hydroxylated monoclinic HfO2(-111), with 2.3 terminal OH and 2.3 bridging OH per nm², surface Hf atom (bonded to 6 O, and to O of the adsorbate; 1.8 Å below the adsorbate-free surface's top heavy atom; one of 3 alike) beside intact adsorbed Ti(OMe)4, coverage 0.76 per nm²
functional: r²SCAN ΔSCF on r²SCAN+rVV10 geometries
remark: its lab check passed, but had no case like this; a bond of the surface opens; less sure for a transition metal in a compound
hafnium 4f7/2 core-electron binding energy shift (ΔCEBE) from the same level in the substrate: 0.18 eV
Hf 4f7/2 CLS in the initial-state approximation, relative to the substrate peak: 0.14 eV
ΔBE_final(Hf 4f7/2) vs. substrate peak: 0.04 eV